Ge in bcc Mo at the Σ = 3 symmetric tilt boundary, GB plane (112), rotation axis [11̄0], substituted for Mo where the boundary is most open, one solute atom per 0.73 nm² of grain boundary
functional: r2SCAN meta-GGA
remark: this method missed its lab check
segregation energy relative to a substitutional site in bulk Mo (negative = favorable segregation): -0.10 eV